Simulation summary

Calculations on gaseous AsH2Ph (name: phenylarsine) with binary-encounter-Bethe (BEB) theory on Hartree-Fock orbitals with an ωB97M-V threshold (remark: not checked against measurements) yield a maximum total ionisation cross section by electron impact of 17.1 Å² and a peak position of the electron-impact ionization cross section of 69 eV.
With binary-encounter-Bethe (BEB) theory on Hartree-Fock orbitals with an ωB97M-V threshold, we obtain for gaseous AlMe(NEtMe) (name: (ethylmethylamido)(methyl)aluminium) (remark: not checked against measurements) a maximum total ionisation cross section by electron impact of 16.7 Å² and a peak position of the electron-impact ionization cross section of 70 eV.
With binary-encounter-Bethe (BEB) theory on Hartree-Fock orbitals with an ωB97M-V threshold, we obtain for gaseous IrHCl3 (name: trichlorohydridoiridium) (remark: not checked against measurements; its ionization threshold is unsure; Hartree-Fock's electronic state may differ from DFT's) a maximum total ionisation cross section by electron impact of 13.9 Å² and a peak position of the electron-impact ionization cross section of 75 eV.
With binary-encounter-Bethe (BEB) theory on Hartree-Fock orbitals with an ωB97M-V threshold, we obtain for gaseous GeMe3(NHMe) (name: trimethyl(methylamino)germane) (remark: not checked against measurements) a maximum total ionisation cross section by electron impact of 17.5 Å² and a peak position of the electron-impact ionization cross section of 72 eV.
With binary-encounter-Bethe (BEB) theory on Hartree-Fock orbitals with an ωB97M-V threshold, we obtain for gaseous TeMe(SiH3) (name: methyl(silyl)tellurium) (remark: not checked against measurements) a maximum total ionisation cross section by electron impact of 12.8 Å² and a peak position of the electron-impact ionization cross section of 58 eV.
With binary-encounter-Bethe (BEB) theory on Hartree-Fock orbitals with an ωB97M-V threshold, we obtain for gaseous Cl2 (name: chlorine) a maximum total ionisation cross section by electron impact of 6.35 Å².
With binary-encounter-Bethe (BEB) theory on Hartree-Fock orbitals with an ωB97M-V threshold, we obtain for gaseous HfH(NMe2)3 (name: tris(dimethylamido)hydridohafnium) (remark: not checked against measurements; Hartree-Fock's electronic state may differ from DFT's) a maximum total ionisation cross section by electron impact of 27.6 Å² and a peak position of the electron-impact ionization cross section of 75 eV.
Calculations on gaseous AsFBr (name: bromofluoroarsenic) with binary-encounter-Bethe (BEB) theory on Hartree-Fock orbitals with an ωB97M-V threshold (remark: not checked against measurements) yield a maximum total ionisation cross section by electron impact of 8.08 Å² and a peak position of the electron-impact ionization cross section of 70 eV.
Calculations on gaseous CuHF (name: fluorohydridocopper) with binary-encounter-Bethe (BEB) theory on Hartree-Fock orbitals with an ωB97M-V threshold (remark: not checked against measurements; Hartree-Fock's electronic state may differ from DFT's) yield a maximum total ionisation cross section by electron impact of 4.17 Å² and a peak position of the electron-impact ionization cross section of 108 eV.
Calculations on gaseous Bi(NMe2)3 (name: tris(dimethylamido)bismuth) with binary-encounter-Bethe (BEB) theory on Hartree-Fock orbitals with an ωB97M-V threshold (remark: not checked against measurements) yield a maximum total ionisation cross section by electron impact of 28.6 Å² and a peak position of the electron-impact ionization cross section of 72 eV.
Calculations on gaseous Ni(PF3)4 (name: tetrakis(trifluorophosphine)nickel) with binary-encounter-Bethe (BEB) theory on Hartree-Fock orbitals with an ωB97M-V threshold (remark: not checked against measurements; its ionization threshold is unsure; Hartree-Fock's electronic state may differ from DFT's) yield a maximum total ionisation cross section by electron impact of 22.1 Å² and a peak position of the electron-impact ionization cross section of 124 eV.
Calculations on gaseous ZrCl3 (name: zirconium trichloride) with binary-encounter-Bethe (BEB) theory on Hartree-Fock orbitals with an ωB97M-V threshold (remark: not checked against measurements; Hartree-Fock's electronic state may differ from DFT's) yield a maximum total ionisation cross section by electron impact of 13.1 Å² and a peak position of the electron-impact ionization cross section of 70 eV.
Calculations on gaseous AlCl2(OSiH3) (name: dichloro(siloxo)aluminium) with binary-encounter-Bethe (BEB) theory on Hartree-Fock orbitals with an ωB97M-V threshold (remark: not checked against measurements) yield a maximum total ionisation cross section by electron impact of 13.4 Å² and a peak position of the electron-impact ionization cross section of 72 eV.
With binary-encounter-Bethe (BEB) theory on Hartree-Fock orbitals with an ωB97M-V threshold, we obtain for gaseous SnEt4 (name: tetraethyltin) (remark: not checked against measurements) a maximum total ionisation cross section by electron impact of 27.1 Å² and a peak position of the electron-impact ionization cross section of 70 eV.
Calculations on gaseous InCl3(PH3) (name: trichloro(phosphine)indium) with binary-encounter-Bethe (BEB) theory on Hartree-Fock orbitals with an ωB97M-V threshold (remark: not checked against measurements) yield a maximum total ionisation cross section by electron impact of 17.0 Å² and a peak position of the electron-impact ionization cross section of 71 eV.
With binary-encounter-Bethe (BEB) theory on Hartree-Fock orbitals with an ωB97M-V threshold, we obtain for gaseous InH3(NH3) (name: amminetrihydridoindium) (remark: not checked against measurements) a maximum total ionisation cross section by electron impact of 8.63 Å² and a peak position of the electron-impact ionization cross section of 71 eV.
With binary-encounter-Bethe (BEB) theory on Hartree-Fock orbitals with an ωB97M-V threshold, we obtain for gaseous Mo(CO)2(NH3) (name: amminedicarbonylmolybdenum) (remark: not checked against measurements; Hartree-Fock's electronic state may differ from DFT's; a ground state's spin is unsure) a maximum total ionisation cross section by electron impact of 16.7 Å² and a peak position of the electron-impact ionization cross section of 74 eV.
Calculations on gaseous Mo(vinyl)F5 (name: pentafluoro(vinyl)molybdenum) with binary-encounter-Bethe (BEB) theory on Hartree-Fock orbitals with an ωB97M-V threshold (remark: not checked against measurements; Hartree-Fock's electronic state may differ from DFT's) yield a maximum total ionisation cross section by electron impact of 12.0 Å² and a peak position of the electron-impact ionization cross section of 110 eV.
Calculations on gaseous Zr(SMe)4 (name: tetrakis(methanethiolato)zirconium) with binary-encounter-Bethe (BEB) theory on Hartree-Fock orbitals with an ωB97M-V threshold (remark: not checked against measurements; Hartree-Fock's electronic state may differ from DFT's) yield a maximum total ionisation cross section by electron impact of 30.3 Å² and a peak position of the electron-impact ionization cross section of 66 eV.
With binary-encounter-Bethe (BEB) theory on Hartree-Fock orbitals with an ωB97M-V threshold, we obtain for gaseous Ru(OAc) (name: (acetato)ruthenium) (remark: not checked against measurements; Hartree-Fock's electronic state may differ from DFT's) a maximum total ionisation cross section by electron impact of 13.3 Å² and a peak position of the electron-impact ionization cross section of 84 eV.
With binary-encounter-Bethe (BEB) theory on Hartree-Fock orbitals with an ωB97M-V threshold, we obtain for gaseous GeF2(OH) (name: difluoro(hydroxo)germanium) (remark: not checked against measurements) a maximum total ionisation cross section by electron impact of 6.05 Å² and a peak position of the electron-impact ionization cross section of 104 eV.
With binary-encounter-Bethe (BEB) theory on Hartree-Fock orbitals with an ωB97M-V threshold, we obtain for gaseous BiCl3 (name: bismuth trichloride) (remark: not checked against measurements) a maximum total ionisation cross section by electron impact of 13.3 Å² and a peak position of the electron-impact ionization cross section of 66 eV.
Calculations on gaseous AsHF2 (name: difluoroarsine) with binary-encounter-Bethe (BEB) theory on Hartree-Fock orbitals with an ωB97M-V threshold (remark: not checked against measurements) yield a maximum total ionisation cross section by electron impact of 5.24 Å² and a peak position of the electron-impact ionization cross section of 96 eV.
Calculations on gaseous MoEtCl4 (name: tetrachloro(ethyl)molybdenum) with binary-encounter-Bethe (BEB) theory on Hartree-Fock orbitals with an ωB97M-V threshold (remark: not checked against measurements; Hartree-Fock's electronic state may differ from DFT's) yield a maximum total ionisation cross section by electron impact of 21.4 Å² and a peak position of the electron-impact ionization cross section of 74 eV.